{"formula": "GaN (gallium nitride)", "sg": "No. 186", "case": "oxygen on a nitrogen site at an I2-type (0001) stacking fault, net charge +1 e", "xc": "PBEsol on r²SCAN geometries", "remark": "not checked against measurements", "segregation energy (on the site nearest the fault plane, negative if bound, from the side of the polar fault on which the guest's energy is lower) [eV]": 0.084, "segregation energy (on the lowest site near the fault, negative if bound, from the side of the polar fault on which the guest's energy is lower) [eV]": 0.007}
{"formula": "Rh", "sg": "Fm-3m", "case": "Ca on Rh's site at the intrinsic stacking fault on (111)", "xc": "RPBE on r²SCAN geometries", "remark": "not checked against measurements", "segregation energy (on the site nearest the fault plane, negative if bound) [eV]": -0.210}
{"formula": "GaAs (gallium arsenide)", "sg": "No. 216", "case": "N_As at the ISF on the (111) plane, net charge 0 e", "xc": "r²SCAN (VASP)", "remark": "not checked against measurements", "segregation energy (on the site nearest the fault plane, negative if bound) [eV]": 0.031, "segregation energy (on the lowest site near the fault, negative if bound) [eV]": 0.010, "change in the fault energy per 1% of sites (of the As sites, estimated for a dilute random solution) [mJ/m²]": -0.6}
{"formula": "AlN (aluminum nitride)", "sg": "No. 186", "case": "Ti_Al at the PSF on the (11-20) plane, R = 1/2[1-101], q = +1", "xc": "r²SCAN", "remark": "not checked against measurements", "segregation energy (on the site nearest the fault plane, negative if bound) [eV]": -0.074}
{"formula": "Si", "sg": "Fd-3m", "case": "interstitial Cr at the coherent twin boundary on (111), charge +1", "xc": "HSE06 on r²SCAN geometries", "remark": "not checked against measurements", "segregation energy (on the lowest site in the fault, negative if bound) [eV]": -0.010}
{"formula": "SiC", "sg": "F-43m", "case": "Tl on Si's site at the extrinsic stacking fault on (111), charge -1", "xc": "r²SCAN", "remark": "not checked against measurements", "segregation energy (on the site nearest the fault plane, negative if bound, from the side of the polar fault on which the guest's energy is lower) [eV]": 0.133, "segregation energy (on the lowest site near the fault, negative if bound, from the side of the polar fault on which the guest's energy is lower) [eV]": -0.023}
{"formula": "Ru (ruthenium)", "sg": "No. 225", "case": "substitutional Os solute on the Ru site at a coherent (111) twin boundary", "xc": "RPBE on r²SCAN geometries", "remark": "not checked against measurements", "segregation energy (on the site nearest the fault plane, negative if bound) [eV]": -0.023}
{"formula": "W (tungsten)", "sg": "No. 229", "case": "substitutional Se solute on the W site at a coherent (112) twin boundary", "xc": "r²SCAN", "remark": "not checked against measurements", "segregation energy (on the site nearest the fault plane, negative if bound) [eV]": -0.253, "segregation energy (on the lowest site near the fault, negative if bound) [eV]": -0.675}
{"formula": "InAs (indium arsenide)", "sg": "No. 216", "case": "Zr substituting for In at the (110) antiphase boundary, after a lateral shift from the ideal structure, charge state +1", "xc": "r²SCAN", "remark": "not checked against measurements; the reference site may not be converged", "segregation energy (on the site nearest the fault plane, negative if bound) [eV]": 0.822, "segregation energy (on the lowest site near the fault, negative if bound) [eV]": 0.011}
{"formula": "GaP (gallium phosphide)", "sg": "No. 216", "case": "substitutional Y solute on the Ga site at a coherent (111) twin boundary, ortho-twin, in the 0 charge state", "xc": "r²SCAN (VASP)", "remark": "not checked against measurements", "segregation energy (on the site nearest the fault plane, negative if bound) [eV]": -0.062, "segregation energy (on the lowest site near the fault, negative if bound) [eV]": -0.128, "change in the fault energy per 1% of sites (of the Ga sites, estimated for a dilute random solution) [mJ/m²]": -1.6}
{"formula": "Cu (copper)", "sg": "No. 225", "case": "gallium at a substitutional copper site at the extrinsic stacking fault on the (111) plane", "xc": "r²SCAN", "remark": "not checked against measurements", "segregation energy (on the site nearest the fault plane, negative if bound) [eV]": -0.051, "segregation energy (on the lowest site near the fault, negative if bound) [eV]": -0.055}
{"formula": "AlP (aluminum phosphide)", "sg": "No. 216", "case": "Si_P at the ISF on the (111) plane, net charge -1 e", "xc": "HSE06 on r²SCAN geometries (VASP)", "remark": "not checked against measurements; uncertain by about 0.005 eV from the potential step across the fault", "segregation energy (on the site nearest the fault plane, negative if bound, from the side of the polar fault on which the guest's energy is lower) [eV]": 0.014, "segregation energy (on the lowest site near the fault, negative if bound, from the side of the polar fault on which the guest's energy is lower) [eV]": -0.010}
{"formula": "O in place of one Si atom 0.3 Å below the Ni/Si-terminated NiSi(111) surface", "case": "axes b < a < c, O relaxes off the site", "xc": "RPBE on rescaled rev-vdW-DF2 geometries", "remark": "the same calculation in rev-vdW-DF2 missed its lab check on pure metals; reference state: a whole plane shifted sideways, so it may depend on the slab's size", "segregation energy (from the like site 4.9 Å deep, negative if this site is favored) [eV]": -2.71}
{"formula": "WSi2", "sg": "I4/mmm", "case": "Ru on W's site at the stacking fault on (110), with a shift of 1/4[1-11]", "xc": "r²SCAN", "remark": "not checked against measurements", "segregation energy (on the site nearest the fault plane, negative if bound) [eV]": -0.138}
{"formula": "Ge (germanium)", "sg": "No. 227", "case": "interstitial sodium at an intrinsic stacking fault on the (111) plane, net charge +1 e", "xc": "HSE06 on r²SCAN geometries (VASP)", "remark": "not checked against measurements", "segregation energy (on the lowest site in the fault, negative if bound) [eV]": -0.550}
{"formula": "ZnO (zinc oxide)", "sg": "No. 186", "case": "He_i at the (10-10) IDB*, net charge 0 e", "xc": "r²SCAN", "remark": "not checked against measurements", "segregation energy (on the lowest site in the fault, negative if bound) [eV]": -0.282}
{"formula": "NiAl (nickel monoaluminide)", "sg": "No. 221", "case": "Mo substituting for Ni at the (110) antiphase boundary, 1/2[1-11] shift, after a sideways translation away from the ideal geometry", "xc": "r²SCAN", "remark": "not checked against measurements", "segregation energy (on the site nearest the fault plane, negative if bound) [eV]": -0.056}
{"formula": "Al (aluminum)", "sg": "No. 225", "case": "interstitial nitrogen at an intrinsic stacking fault on the (111) plane", "xc": "RPBE on rescaled r²SCAN geometries (VASP)", "remark": "not checked against measurements", "segregation energy (on the lowest site in the fault, negative if bound) [eV]": -0.032}
{"formula": "CdTe", "sg": "F-43m", "case": "Br on Te's site at the coherent twin boundary on (111), a rotation twin, charge +1", "xc": "r²SCAN", "remark": "not checked against measurements", "segregation energy (on the site nearest the fault plane, negative if bound, from the side of the polar fault on which the guest's energy is lower) [eV]": -0.010}
{"formula": "GaSb (gallium antimonide)", "sg": "No. 216", "case": "substitutional C solute on the Sb site at a coherent (111) twin boundary, ortho-twin, in the -1 charge state", "xc": "PBEsol on r²SCAN geometries", "remark": "not checked against measurements", "segregation energy (on the site nearest the fault plane, negative if bound, from the side of the polar fault on which the guest's energy is lower) [eV]": 0.050, "segregation energy (on the lowest site near the fault, negative if bound, from the side of the polar fault on which the guest's energy is lower) [eV]": 0.003}
{"formula": "HfN", "sg": "Fm-3m", "case": "Mn on Hf's site at the coherent twin boundary through the cations on (111)", "xc": "r²SCAN", "remark": "not checked against measurements", "segregation energy (on the site nearest the fault plane, negative if bound) [eV]": 0.623, "segregation energy (on the lowest site near the fault, negative if bound) [eV]": 0.022, "change in the fault energy per 1% of sites (estimated for a dilute random solution) [mJ/m²]": 11.0}
{"formula": "one tin atom incorporated in delta-phase Ni2Si at the nickel lattice site 0.7 Å below the (100) surface terminated by nickel", "case": "Sn relaxes to an off-site position, axes chosen so that b < a < c", "xc": "BEEF-vdW on rescaled rev-vdW-DF2 geometries", "remark": "the same calculation in rev-vdW-DF2 missed its lab check on pure metals; reference state: a host atom moved far off its site", "segregation energy (from the like site 3.8 Å deep, negative if this site is favored) [eV]": -2.66}
{"formula": "single Sb_Si defect in the first atomic layer of Co/Si-terminated CoSi(100)", "xc": "BEEF-vdW on rescaled rev-vdW-DF2 geometries", "remark": "the same calculation in rev-vdW-DF2 missed its lab check on pure metals", "segregation energy (from the like site 4.4 Å deep, negative if this site is favored) [eV]": -2.79}
{"formula": "Ta (tantalum)", "sg": "No. 229", "case": "substitutional Li solute on the Ta site at a coherent (112) twin boundary, with an in-plane translation away from the ideal structure", "xc": "PBEsol on r²SCAN geometries", "remark": "not checked against measurements; the reference site may not be converged", "segregation energy (on the site nearest the fault plane, negative if bound) [eV]": -0.097, "segregation energy (on the lowest site near the fault, negative if bound) [eV]": -0.178}